| Formula | Space group | System | Functional | Remark | Result |
|---|---|---|---|---|---|
| Mg2Pd4Pt2B | I4/mmm | - | optB86b-vdW | doubtful: it includes the strain energy of another functional's geometry | formation energy -0.6 eV per atom |
| Al$_8$Ni$_2$Rh$_4$RuIr | Imm2 | - | r²SCAN | - | mean distance from Ir to its 8 nearest neighbours 2.574 Å |
| ordered SnSe$_{0.25}$Te$_{0.75}$ | P2/c | neutral tellurium vacancy defect (VTe) (site 3 of 3), vs. pure elements, 32 atoms/cell | LAK | doubtful: it includes the strain energy of another functional's geometry | formation energy 0.5 eV |
| BaYZn$_2$Ge$_2$ (barium yttrium zinc germanide) | P$\bar{3}$m1 | (11$\bar{2}$0) face, 6.4-Å-thick slab | rev-vdW-DF2 | doubtful: it includes the strain energy of another functional's geometry | surface energy 1.0 J/m² |
| Ba$_3$Zr$_2$PbO$_9$ (barium zirconium lead oxide) | P$\bar{3}$m1 | - | HSE | - | volume 15 Å³ per atom |
| InGaS2 | C2/c | (010) surface, 11.9 Å film | HSE | - | ionization energy 6.0 eV |
| TiClI$_2$ | Ama2 | zirconium substitutional on titanium (ZrTi), 1/8 substitution | r²SCAN | doubtful: the cells may differ in a second way, such as a distortion that only some of them made, so their differences needn't come from the stated change | density of states within about 0.4 eV of the Fermi level 0.374 states/eV per atom; spin polarisation near the Fermi level 68.15 %; largest spin moment on one atom 1.004 μB |
| WInO$_4$ (tungsten indium oxide) | Cmmm | (010) face, 3.5-Å-thick slab | HSE | - | theoretical band gap 0.0 eV |
| Y$_3$Au$_2$Zn$_3$ intermetallic | Cmcm | (010) face, 10.3-Å-thick slab | HSE | - | work function 3.1 eV |
| ordered Zr$_{0.5}$Ti$_{0.5}$S$_2$ | P2/m | - | BEEF-vdW | - | volume 23 Å³ per atom |
| Ti$_2$ZnN (titanium zinc nitride) | - | (10$\bar{1}$0) thin film, thickness: approx. 13 Å | GGA-PBEsol | - | theoretical band gap 0.0 eV |
| LuVO$_3$ (lutetium vanadium oxide) | Pnma | (100) face, 8.3-Å-thick slab | GGA-PBEsol | - | surface energy 1.5 J/m² |
| Lu$_2$O$_2$Se (lutetium oxyselenide) | P$\bar{3}$m1 | (11$\bar{2}$0) face, 5.6-Å-thick slab | GGA-PBEsol | - | theoretical band gap 1.6 eV |
| SrTcO3 | - | (110) film, about 10 Å thick (on the ordered crystal's own axes), with Se for the outermost O | HSE | - | theoretical band gap 1.0 eV |
| LuNi$_4$Cd intermetallic | F$\bar{4}$3m | neutral lutetium vacancy defect (VLu), vs. pure elements, 24 atoms/cell | DFT-LDA | doubtful: it includes the strain energy of another functional's geometry | formation energy 4.6 eV |
| LaSrPSe | R3m | neutral phosphorus vacancy defect (VP), supercell of 28 atoms | HSE | doubtful: the k-mesh, or the interpolation on it, may be too coarse | theoretical widest gap near the Fermi level 1.480 eV; net spin moment of the cell 0.250 μB |